orthorhombic LaO3V
functional: HSE06, on the structure from r2SCAN+U, of the electrons alone, at long wavelengths
refraction index: 2.261
birefringence δ: 0.116

C2MnO6Sr (P-1)
functional: HSE06, on the structure from r2SCAN+U, of the electrons alone, at long wavelengths
refraction index: 1.659
birefringence δ: 0.190

Li8Al6Ti6TaNb9O50 (P1)
functional: r2SCAN, of the electrons alone, at long wavelengths
refraction index: 2.137
birefringence δ: 0.044

Nb3O20V5 (P4)
functional: r2SCAN, of the electrons alone, at long wavelengths
refraction index: 2.278
birefringence δ: 0.367

V2Mo3O14 (P1)
functional: r2SCAN+U, of the electrons alone, at long wavelengths
refraction index: 2.328
birefringence δ: 0.531

N2O4Ta2Ti (P-1)
functional: r2SCANh, of the electrons alone, at long wavelengths
refraction index: 2.668
birefringence δ: 0.149

MoB2O6 (C2)
functional: HSE06, of the electrons alone, at long wavelengths
refraction index: 1.531
birefringence δ: 0.164

MnTiSiO5 (P-1)
functional: HSE06, on the structure from r2SCAN+U, of the electrons alone, at long wavelengths
refraction index: 1.991
birefringence δ: 0.131

Cr3Cu6Mo4O24Rh (R-3)
functional: HSE06, on the structure from r2SCAN, of the electrons alone, at long wavelengths
refraction index: 2.776
birefringence δ: 0.041

Rb4LiSn8TeBr3Cl16 (P1)
functional: HSEsol, of the electrons alone, at long wavelengths
refraction index: 1.977
birefringence δ: 0.358

CuO3Ti (P-1)
functional: HSEsol, of the electrons alone, at long wavelengths
refraction index: 2.291
birefringence δ: 0.282

CsRb2Hf3Ge3TaO16 (Cm)
functional: r2SCANh, of the electrons alone, at long wavelengths
refraction index: 1.575
birefringence δ: 0.013

NiO36Sr18Ti8 (Fmmm)
functional: r2SCAN, of the electrons alone, at long wavelengths
refraction index: 2.190
birefringence δ: 0.093

beta-Al2TiO5 (Cmcm)
functional: HSE06, of the electrons alone, at long wavelengths
refraction index: 1.905
birefringence δ: 0.090
experiment: refractive index 2.06 (at 589 nm, greatest principal value)

Bi2O12Sr2Ti3Zn (Cm)
functional: r2SCAN, of the electrons alone, at long wavelengths
refraction index: 2.191
birefringence δ: 0.146

AsGe5In5P4Si5 (Pmn2_1)
functional: r2SCAN, of the electrons alone, at long wavelengths
refraction index: 3.475
birefringence δ: 0.127

O6RuTiY (P2/c)
functional: HSE06, of the electrons alone, at long wavelengths
refraction index: 2.308
birefringence δ: 0.428

BaHfLa7O24Y7 (P1)
functional: r2SCAN, of the electrons alone, at long wavelengths
refraction index: 2.061
birefringence δ: 0.052

AcSbSe3 (P2_1/c)
functional: r2SCANh, of the electrons alone, at long wavelengths
refraction index: 2.802
birefringence δ: 0.319

HfO6Se2 (P-3)
functional: r2SCAN, of the electrons alone, at long wavelengths
refraction index: 1.891
birefringence δ: 0.202

LaO6RhW (C2/m)
functional: r2SCAN+U, of the electrons alone, at long wavelengths
refraction index: 2.569
birefringence δ: 0.065

F21Hf3LuZn3 (C2/c)
functional: PBE0, of the electrons alone, at long wavelengths
refraction index: 1.395
birefringence δ: 0.006

MgPb4S4Se (I4/m)
functional: r2SCAN, of the electrons alone, at long wavelengths
refraction index: 3.339
birefringence δ: 0.062

NaBiFeNbO6 (R3)
functional: HSE06, on the structure from r2SCAN+U, of the electrons alone, at long wavelengths
refraction index: 2.261
birefringence δ: 0.068